DFT results

| crystal | space group | system | method | result |
|---|---|---|---|---|
| Lu$_{2}$SbAs | R$\bar{3}$m | - | PET-MAD-S 1.6 (machine-learned potential) | shear modulus (VRH average) 54.10 GPa; Young's modulus (Voigt–Reuss–Hill average) 130.7 GPa; C$_{11}$ 144.4 GPa; C$_{12}$ 35.12 GPa; C$_{13}$ 46.04 GPa; C$_{33}$ 127.5 GPa |
| AlGaN$_{2}$ | P3m1 | 3/3 SL | PET-MAD-S 1.6 (machine-learned potential) | shear modulus (VRH average) 120.6 GPa; Young's modulus (Voigt–Reuss–Hill average) 299.3 GPa; Voigt-Reuss-Hill Poisson ratio ν$_{VRH}$ 0.241; Vickers hardness (empirical model) 18.21 GPa; v$_{L}$ (polycrystal) 8.632 km s⁻¹; transverse acoustic velocity v$_{T}$ in polycrystalline form 5.041 km s⁻¹ |
| Mo2Fe3Co2Ni3 | Pc | 2 + 2 superlattice | MACE-MPA-0 (machine-learned potential) | shear modulus (VRH average) 72.52 GPa; Young's modulus (Voigt–Reuss–Hill average) 191.6 GPa; Voigt-Reuss-Hill Poisson ratio ν$_{VRH}$ 0.321; v$_{L}$ (polycrystal) 5.476 km s⁻¹; transverse acoustic velocity v$_{T}$ in polycrystalline form 2.811 km s⁻¹; Debye temperature derived from elastic moduli 411.4 K |
| NbSe$_{2}$H | R3m | - | HSE06+D3(BJ) | shear modulus (VRH average) 49.68 GPa; Young's modulus (Voigt–Reuss–Hill average) 120.5 GPa; C$_{11}$ 236.3 GPa; C$_{12}$ 62.94 GPa; C$_{13}$ 15.78 GPa; C$_{33}$ 76.65 GPa |